Crystal; Space group; System; Theory; Remark; Result
InMe3 adsorbed on hydroxylated α-Al2O3(0001), with 15.3 bridging OH per nm²; -; not dissociated, surface concentration 0.73E14 cm-2; ωB97M-V//r2SCAN+rVV10; not checked against measurements; ΔE_ads (negative means binding) -1.30 eV
α-quartz silica; P3221; Ir(Si); DD-RSH-CAM; -; "d_min(Ir–O), q = +2 1.75 Å; Δr(Ir) from the lattice site, q = +2 0.05 Å; d_min(Ir–O), q = +1 1.76 Å; Δr(Ir) from the lattice site, q = +1 0.20 Å; d_min(Ir–O), q = 0 1.86 Å; Δr(Ir) from the lattice site, q = 0 0.00 Å"
gaseous [Y(SiH3)3]2; -; -; PBE0-D3(BJ); -; "permanent dipole moment 0.11 D; highest occupied molecular orbital (HOMO) energy -6.47 eV; calculated E_gap (HOMO-LUMO) 3.27 eV; E_ZPE 375.0 kJ mol⁻¹; S⦵(298 K) 679 J/(mol K); harmonic wavenumber of the strongest infrared band 831 cm⁻¹"
amorphous InGaZnO4 of low density (5.24 g/cm³); -; O atom (bonded to 1 In and 2 Ga at 1.83 to 2.06 Å), defect-free, quenched sample 2; r²SCAN; "such values missed their lab check; a learned potential made the glass"; "¹⁷O quadrupole coupling C_Q (eQV_zz/h) 4.87 MHz; quadrupolar asymmetry parameter ηQ 0.41"
Ir(111) with one fcc-bound O atom per four top-layer Ir atoms (2×2 periodicity); -; "surface Ir atom (bonded to 9 Ir, and to C of the adsorbate; 1.1 Å below the adsorbate-free surface's top heavy atom) beside intact adsorbed hexafluorobutadiene, coverage = 0.98/nm2"; r2SCAN on r2SCAN+rVV10 geometries; "at best metastable, as a reacted form is lower; a bond of the surface opens"; "ground-state QTAIM charge of Ir 0.07 e; Q_Bader of Ir (final state, incl. core-hole charge) -0.10 e"
Ru2B3; P63/mmc; r2SCAN lattice parameters and atomic positions; r2SCAN + Boltzmann transport with a constant mean free path; not checked against measurements; "orbital contribution to the transverse MR ratio (3-axis avg., B·λ = 100 T·nm) 0.29 %; orbital contribution to the transverse MR ratio (3-axis avg., B·λ = 1000 T·nm) 14 %; orbital Δρ∥/ρ0 averaged over three axes at Bℓ = 100 T·nm 0.025 %; orbital Δρ∥/ρ0 averaged over three axes at Bℓ = 1000 T·nm 0.99 %"
bare Ru(0001); -; "reaction HfCl4 → HfCl3* + Cl* at a full inhibitor layer of acetylacetone (enol) (bound by Hacac → C5H7O2* + ½ H2; 2.5 per nm²), 1.57 nm² cell, gas at 10 Pa"; transition-state theory on rev-vdW-DF2//r2SCAN+rVV10; "not checked against measurements; the inhibitors move aside, over an unknown barrier; with estimated vibrations"; log10 of the rate constant from the adsorbed state in s⁻¹ at 250 °C 8.1
a free-standing (101) film of 3 cation layers cut from tetragonal (P42/nmc) Hf0.5Zr0.5O2; -; indexed on a 3.6 × 3.6 × 5.2 Å cell, Hf and Zr in alternate planes, with 4 H2O taken up on each face per 45 Å² cell; HSE06 on r2SCAN+rVV10 geometries; "not checked against measurements; it may have no barrier to the lower form; sensitive to the arrangement of H; only metastable; the k-mesh can miss a band edge"; "ionisation energy on the higher-vacuum-level side 6.62 eV; ionization potential (IP) at the face with the lower vacuum level 6.58 eV; E_vac − E_CBM at the surface with the higher vacuum level 1.05 eV; E_vac − E_CBM on the side where the vacuum level is lower 1.01 eV; calculated energy band gap (counting any surface states) 5.57 eV"
Pca2_1 HfO2 (100) slab in vacuum (6 cation layers); -; top and bottom surfaces each with 3 adsorbed H2O per 25 Å² cell, polar direction c; one-shot HSE06 on r2SCAN+rVV10 orbitals and geometries; not checked against measurements; "energy above the monoclinic bulk (space group P21/c), with H2O referenced to the free molecule at 0 K -13.7 meV per cation; ΔE_bulk of the parent phase relative to the m-phase (P21/c) 71.9 meV per cation"
lone Cu adatom on the Zn-alloyed Mo(110) surface, with Zn in 25% of top-layer sites; -; -; RPBE; "not checked against measurements; the added element's arrangement is assumed"; "minimum activation energy for surface diffusion by hopping 0.409 eV; activation energy for adatom exchange with a surface atom 0.777 eV"
rock-salt Al0.75Sc0.25N doped with 4.17 at.% Y (cation basis); -; relaxed lattice parameters and positions (zero stress), one Al34Sc12Y2N48 SQS, no configurational averaging; r²SCAN; the same calculation in r2SCAN+rVV10 missed its lab check; energy relative to the wurtzite phase 237.0 meV per formula unit
InN; P63mc; Si on In's site at the inversion domain boundary of the type IDB* on (10-10), charge +1; r²SCAN; not checked against measurements; "segregation energy at the site closest to the fault plane (negative = bound) -0.060 eV; minimum segregation energy among sites near the fault, negative if attractive -0.219 eV"
a-InGaZnO (In:Ga:Zn = 5:1:3); -; "O atom (bonded to 2 In and 2 Zn; 3.13 Å from the defect) at interstitial H (charge -1; as a hydroxyl; nearest metals Zn at 2.4 Å, In at 2.6 Å, In at 2.7 Å, In at 2.7 Å and In at 2.8 Å)"; HSE06 on r2SCAN geometries; "such values missed their lab check; a learned potential made the glass; it may ionize in a larger cell; metals trap two of the electrons, and in HSE06 such forms are almost never as stable as charge +1"; ¹⁷O quadrupole coupling C_Q (eQV_zz/h) -2.82 MHz
bixbyite indium oxide; -; (C(O)–W(In)) defect complex, charge +1, C1 symmetry, local vibrational mode: the 2nd highest of 2, mostly of atoms other than the defect's C; PBEsol at r2SCAN's lattice; "its lab check passed, but had no case like this; may lie within the host's longitudinal optical band"; harmonic frequency 648 cm⁻¹
MgO; Fm-3m; interstitial F, charge -1, no free-carrier scattering, 1e20 defects/cm³, 300 K, relaxation-time approximation; PBEsol (partly with r2SCAN force constants) + T-matrix and Boltzmann transport; "the same calculation in r2SCAN missed its lab check on dopants that give free carriers; the defect's scattering is probably a little low; may not be converged in the phonon mesh"; "upper cutoff frequency for 50% of the cumulative phonon thermal conductivity 6.6 THz; MFP at the 50% point of the phonon thermal conductivity accumulation function 24 nm"
decomposition of SiHF* to SiH* + F* over silicon-terminated C54 TiSi2(111) with additional preadsorbed silicon (17.6 atoms/nm²); -; A = 1.36 nm²; harmonic transition-state theory on RPBE//rev-vdW-DF2; "the surface itself rearranges; the layer rearranges into a lower form than its reference; an adsorbed state may be short-lived; the layer has a lower arrangement that the search missed; the search may have missed a lower arrangement of the layer"; log10 of the backward rate constant in site⁻¹ s⁻¹ at 300 °C and unit coverages 3.5
YAG garnet; -; C(Y); DD-RSH-CAM; "the carriers may be the host's own; a charge may not be stable; this method missed its lab check"; lowest stable defect charge state -3 e
As in place of one Si atom 2.6 Å below the Si-terminated MnP-type RhSi(011) surface; -; axes b < a < c; RPBE on rescaled rev-vdW-DF2 geometries; the same calculation in rev-vdW-DF2 missed its lab check on pure metals; "substitutional incorporation energy (As source: gaseous AsH3 minus 3/2 H2, Si sink: crystalline Si) 0.57 eV; energy of segregation from the corresponding site 4.2 Å deep to this site (negative if favorable) 0.17 eV"
plasma-free ALD of Rh metal on Rh(211) with [RhCl(CO)2]2 and SiH4; -; doses: 10 Pa for 2 s then 100 Pa for 10 s, with 5 s purges; a mean-field microkinetic model on r2SCAN+rVV10//rev-vdW-DF2 (worse than guessing on published processes); "this model missed its lab check; every site acts as a step edge in the model; the model has no sink for the precursor's carbon, so any that stays limits growth; some by-products' volatility is assumed; saturation is unsure, as dense layers rebuild the surface; the slab's lower magnetic state isn't used; no growth of Rh, with solid Si favoured; that may be false, as this functional puts deposition too far uphill"; net number of Rh atoms deposited per unit area per cycle at 100 °C 0.00 atoms/nm²
zinc-blende aluminum antimonide; -; As(Sb), neutral point defects, number density 1·10²⁰ cm⁻³; HSE06 (partly with r2SCAN force constants) + T-matrix and Boltzmann transport; the same calculation in r2SCAN missed its lab check; "phonon heat conductivity at a temperature of 200 K 60.5 W/(m·K); phonon heat conductivity at a temperature of 400 K 31.8 W/(m·K); phonon heat conductivity at a temperature of 600 K 21.2 W/(m·K)"
monoclinic gallium oxide; -; C(O), charge -1, at a 3-fold site of O, Cs symmetry, local vibrational mode: the 2nd highest of 2; r²SCAN; its lab check passed, but had no case like this; ¹²C→¹³C isotope shift of the harmonic frequency for the defect's C atom -29.4 cm⁻¹
cyclo[C(CH2CH3)(SiI2)CHCHCHCH] adsorbed on Ni/Si-terminated NiSi(010) (axes b < a < c); -; -; optB88-vdW//rev-vdW-DF2; "the same calculation in rev-vdW-DF2 missed its lab check; some starts fell apart, so it may be short-lived"; formation energy referenced to gas-phase CH4, SiH4, HI and H2 2.49 eV
amorphous Ga-Zn-O with Ga:Zn = 1:1; -; "Zn atom (bonded to 4 O; 3.72 Å from the defect) at an O vacancy holding two H (charge 0; as two H on metals; the missing O was bonded to 2 Ga and 2 Zn; nearest metals Ga at 1.9 Å, Zn at 2.3 Å, Zn at 2.7 Å, Zn at 3.0 Å and Ga at 3.0 Å)"; HSE06 on r2SCAN geometries; "such values missed their lab check; a learned potential made the glass"; nuclear quadrupole coupling constant C_Q of ⁶⁷Zn -13.6 MHz
Si(111), with one Cl on each top Si atom, after replacing 7.8 Cl per nm² by F; -; 1.15 nm² cell; r2SCAN+rVV10; -; number of broken back bonds per cell 0.0
Si2N2O on Si(001); -; Si dangling bond (backed by three Si, a centre of the Pb family) near the interface, 0.8 Å into the Si from interface 1, total charge 0, reaction: Si• + HF → Si-F + H; r2SCAN+rVV10; "one path at one site in one model; the released atom ends up bonded, not free; an end point may not be fully relaxed; not checked against measurements"; reverse barrier 1.81 eV
Ga vacancy near the interface of Al2O3 on GaN(0001); -; in GaN, 6.1 Å from interface 1 (GaN (0001), Ga face, against Al2O3), 4 N neighbours; HSE06; one site in one model; "net magnetic moment (spin only) in charge state -1 2 Bohr magnetons; shortest N–N internuclear distance across the vacancy with defect charge q = -1 3.38 Å; Hirshfeld spin population of the most spin-polarized atom, N, charge state -1 0.74 Bohr magnetons"
B1 MgO with 1 substitutional Be on the Mg sublattice per 16-formula-unit supercell; -; fully relaxed, R3m, pseudocubic setting, a ≤ b ≤ c; LDA; the same calculation in r2SCAN+rVV10 missed its lab check; "soft TO mode frequency for E ∥ a 392 cm⁻¹; soft-mode frequency ωs in the b direction 392 cm⁻¹; soft TO mode frequency for E ∥ c 392 cm⁻¹; soft-mode fraction of the ionic dielectric constant along a 0.12; relative weight of the soft mode in the phonon part of the permittivity (E ∥ b) 0.12; soft-mode dielectric strength normalised to the sum over all polar phonons (E ∥ c) 0.12"
a-Ta2O5 with a surface OH coverage of 4.7 per nm²; -; "reaction [C2H3O2]H* + HfCl4 → [C2H3O2]HfCl3* + HCl at a full inhibitor layer of acetic acid (bound by AcOH + OH* → C2H3O2* + H2O; 3.9 per nm²), 1.27 nm² slab cell, gas phase at 10 Pa"; transition-state theory on HSE06-D3(BJ)//r2SCAN+rVV10; "not checked against measurements; one patch of a glass that a learned potential made; the slab has a lower form; with estimated vibrations"; "Arrhenius activation energy for desorption of the gaseous product at 250 °C 0.27 eV; base-10 logarithm of the product desorption rate constant in s⁻¹ at 250 °C 12.4"
tmeda adsorbed on Co(0001); -; tmeda: tetramethylethylenediamine; r2SCAN+rVV10//rev-vdW-DF2; the same calculation in rev-vdW-DF2 missed its lab check on binding energies; "harmonic ΔG_ads at 200 °C, 10 Pa -0.29 eV; harmonic ΔG_ads at 300 °C, 10 Pa 0.01 eV; harmonic ΔG_ads at 400 °C, 10 Pa 0.31 eV"
a-InGaZnO (In:Ga:Zn = 4:2:3); -; "O atom (bonded to 3 In and 1 Zn; 3.32 Å from the defect) at an O vacancy (charge +2; the missing O was bonded to 3 In; nearest metals In at 2.3 Å, In at 2.4 Å, In at 2.7 Å, Ga at 3.0 Å and Zn at 3.1 Å)"; HSE06 on r2SCAN geometries; "such values missed their lab check; a learned potential made the glass; includes a lasting rearrangement of the glass"; ¹⁷O quadrupole coupling C_Q (eQV_zz/h) -4.56 MHz
NH2/NH-terminated β-Si3N4(0001) (6.0 NH2/nm², 6.0 NH/nm²); -; "etch step (*N)2(*NH)Sn(NH2) + HF(g) + H2O(g) → (*N)2(*NH)SnF + H2O(g) + NH3(g) (HF replacing NH2, with H2O as the proton's relay; Sn in place of the reacting Si atom), in-plane cell area of 1.50 nm²"; transition-state theory on rev-vdW-DF2//r2SCAN+rVV10; "r2SCAN+rVV10 missed its lab check on barriers; the products lie above the transition state"; "log10 of the rate constant of crossing the barrier in s⁻¹ (from an intermediate, 25 °C) 6.5; log10 of the rate constant of crossing the barrier in s⁻¹ (from an intermediate, 250 °C) 9.1; log10 of the rate constant of crossing the barrier in s⁻¹ (from an intermediate, 600 °C) 10.5"
bare CoSi2(111) slab whose topmost trilayer is Si–Co–Si; -; "S atom (in SH; bonded to H, and to Si and Co of the surface) of reacted H2S (split into SH (on Co and Si) and H (on Co)), coverage = 0.91/nm2"; r2SCAN ΔSCF on r2SCAN+rVV10 geometries; "its lab check passed, but had no case like this; other products may be lower"; S 2p3/2 core-level binding energy relative to EF (calibrated against one experimental peak) 162.55 eV